Calculated properties

amorphous HfO2 with 6.7 OH per nm², reaction O-H* + Y(MeCp)3 → O-Y(MeCp)2* + MeCpH (Y(MeCp)3 = tris(methylcyclopentadienyl)yttrium) at a full inhibitor layer of butanethiol (bound by BuSH + OH* → C4H9S* + H2O; 3.3 per nm²), 1.19 nm² cell; HSE06-D3(BJ)//r2SCAN+rVV10 (remark: not checked against measurements; a spectator ligand has slipped on or left its metal; a surface atom is drawn up, over an unknown barrier; one patch of a glass that a learned potential made); E(adsorbed products) − E(separated reactants): 0.78 eV